Computed values

Within PBEsol, the (11-20) surface of Pb5STe4 (R-3m) (slab thickness = 6.7 Å) (remark: doubtful) is found to have a work function φ of 4.40 eV. Within PBEsol, the (10-10) surface of UPdSn (P63/mmc) (4.3 Å film) is found to have a work function φ of 4.60 eV. The (001) surface of Ga2Zn3Ag2 (C2/m) (slab thickness = 6.5 Å) was studied in AM05, where its work function φ equals 4.47 eV. The (100) surface of La4GeSb (P2_1/m) (slab thickness = 12.2 Å) was studied in HSEsol, where its work function φ equals 2.38 eV. The (010) surface of Ti2V3Si4 (P21/c) (6.4 Å film) was studied in r2SCAN, where its work function φ equals 3.84 eV. Within HSE06, the (001) surface of Cu5Pt6As (Immm) (slab thickness = 17.6 Å) is found to have a work function φ of 5.05 eV. Within r2SCAN, the (001) surface of LaCaSe2 (I4_1/amd) (slab thickness = 8.9 Å) (remark: doubtful) is found to have a work function φ of 2.19 eV. Within BEEF-vdW, the (110) surface of ZrNi2Sn (Fm-3m) (11.0 Å film) is found to have a work function φ of 4.29 eV. A (100) film of Ca4Sr8Ba (slab thickness of about 7 Å, indexed in the ordered cell, Ca atoms nearest the surface replaced with Li) was studied in PBEsol, where its work function φ equals 2.63 eV. Within PBEsol, the (11-20) surface of Mg3Y4Bi (R-3m) (5.3 Å film) is found to have a work function φ of 3.57 eV. Within HSE06, the (110) surface of SnZr8 (I4/mmm) (slab thickness = 13.6 Å) is found to have a work function φ of 3.83 eV. The (001) surface of Ta4HfC5 (I4/m) (slab thickness = 8.9 Å) was studied in PBEsol, where its work function φ equals 3.55 eV.